Simulation summary

With rev-vdW-DF2, we obtain for Bi8Te3SeS2 (space group Pm) a formation energy referenced to the R-3m phases of Bi4Se2S and Bi4Te2S of 1.947 meV atom⁻¹.
With SCAN+rVV10, we obtain for Bi4TeSeS (space group P21/m) (remark: doubtful: it includes the strain energy of another functional's geometry) a formation energy referenced to the R-3m phases of Bi4Se2S and Bi4Te2S of 3.512 meV atom⁻¹.